orthorhombic Zn5CdGeO8 in No. 71 by MACE-MPA-0 (machine-learned potential) → lowest optical phonon at the zone centre (negative if imaginary) 55.91 cm⁻¹
tetragonal V2Pd3 intermetallic in No. 139 by MEAM (force field) → lowest optical phonon at the zone centre (negative if imaginary) 101.0 cm⁻¹
VS2, sheet by SevenNet-0 (machine-learned potential) → lowest optical phonon at the zone centre (negative if imaginary) 94.80 cm⁻¹
rhombohedral Zn6S5Te in No. 146 by PET-OMat-S (machine-learned potential) → lowest optical phonon at the zone centre (negative if imaginary) 59.90 cm⁻¹
Ca2W2N5 in C2/m by PET-OMAD-S (machine-learned potential) → lowest optical phonon at the zone centre (negative if imaginary) 36.93 cm⁻¹
orthorhombic Co2Pt2Ni3 intermetallic in No. 65 by EAM (force field) → lowest optical phonon at the zone centre (negative if imaginary) -40.20 cm⁻¹
tetragonal yttrium manganese platinum silicide Y2MnPt3Si4 in No. 115 by SevenNet-0 (machine-learned potential) → lowest optical phonon at the zone centre (negative if imaginary) 51.03 cm⁻¹
Mg2NiCd in Fm-3m by HSE12s → lowest optical phonon at the zone centre (negative if imaginary) 74.95 cm⁻¹
LaW2SiGeC in P4mm by HSE06 → lowest optical phonon at the zone centre (negative if imaginary) 116.1 cm⁻¹
Cd4SSe2Te in I-42m by AM05 → lowest optical phonon at the zone centre (negative if imaginary) 36.14 cm⁻¹
orthorhombic RuNi4 intermetallic in No. 71 by PET-OMat-S (machine-learned potential) → lowest optical phonon at the zone centre (negative if imaginary) 111.7 cm⁻¹
tetragonal hafnium nickel germanide Hf5Ni4Ge in No. 123 by PBEsol → lowest optical phonon at the zone centre (negative if imaginary) 29.16 cm⁻¹
tetragonal calcium zinc selenide CaZnSe2 in No. 122 by r2SCAN → lowest optical phonon at the zone centre (negative if imaginary) 64.94 cm⁻¹
tetragonal Ni3Pd intermetallic in No. 139 by PBEsol → lowest optical phonon at the zone centre (negative if imaginary) 124.6 cm⁻¹
tetragonal europium ruthenium arsenide EuRuAs in No. 129 by HSE06+D3(BJ) → lowest optical phonon at the zone centre (negative if imaginary) 94.00 cm⁻¹
beta-manganese(II) pyrovanadate in No. 12, under biaxial strain of -1.6% in the (001) plane by PET-OMat-S (machine-learned potential) → lowest optical phonon at the zone centre (negative if imaginary) 92.24 cm⁻¹
orthorhombic niobium tungsten titanium oxide Nb2WTiO8 in No. 65 by PBEsol → lowest optical phonon at the zone centre (negative if imaginary) 110.3 cm⁻¹
trigonal Ti2Ni4ZnAl intermetallic in No. 164 by HSE06 → lowest optical phonon at the zone centre (negative if imaginary) 89.88 cm⁻¹
tetragonal platinum nickel silicide PtNi2Si in No. 119 by MACE-MPA-0 (machine-learned potential) → lowest optical phonon at the zone centre (negative if imaginary) 103.5 cm⁻¹
cubic TiFe4In intermetallic in No. 216 by MACE-MPA-0 (machine-learned potential) → lowest optical phonon at the zone centre (negative if imaginary) 131.9 cm⁻¹
orthorhombic Ti3Rh intermetallic in No. 63 by HSE06 → lowest optical phonon at the zone centre (negative if imaginary) 121.5 cm⁻¹
monoclinic InCu2SnBi intermetallic in No. 12 by MACE-MPA-0 (machine-learned potential) → lowest optical phonon at the zone centre (negative if imaginary) 39.53 cm⁻¹
FeCoPd6 in P4/mmm by rVV10 → lowest optical phonon at the zone centre (negative if imaginary) 94.53 cm⁻¹
C28H20F4N6 in P21/m, at 1.5 GPa by rVV10 → lowest optical phonon at the zone centre (negative if imaginary) 20.54 cm⁻¹
cubic Rh7Li intermetallic in No. 225 by HSE12s → lowest optical phonon at the zone centre (negative if imaginary) 130.1 cm⁻¹
cubic scandium copper oxide ScCu7O12 in No. 204 by MACE-MPA-0 (machine-learned potential) → lowest optical phonon at the zone centre (negative if imaginary) -97.86 cm⁻¹
orthorhombic CoPtGa8 intermetallic in No. 65 by PET-OMat-S (machine-learned potential) → lowest optical phonon at the zone centre (negative if imaginary) 52.36 cm⁻¹
monoclinic C4H7BrINS2 in No. 9, at a pressure of 6 GPa by PET-OMAD-S+D3(BJ) (machine-learned potential) → lowest optical phonon at the zone centre (negative if imaginary) 13.73 cm⁻¹
monoclinic AgInOS in No. 14 by MACE-MPA-0 (machine-learned potential) (remark: doubtful) → lowest optical phonon at the zone centre (negative if imaginary) 23.67 cm⁻¹
Mn2SiSe4 in I-42m by PET-OMat-S (machine-learned potential) (remark: doubtful: it relaxed to a cell whose proportions differ from the given one's by over 8%) → lowest optical phonon at the zone centre (negative if imaginary) 62.58 cm⁻¹
Fe8Rh3Pd2Ni3 in Amm2 by MACE-MPA-0 (machine-learned potential) → lowest optical phonon at the zone centre (negative if imaginary) 69.76 cm⁻¹
HfVSe2Te2 in Cm by rVV10 → lowest optical phonon at the zone centre (negative if imaginary) 69.24 cm⁻¹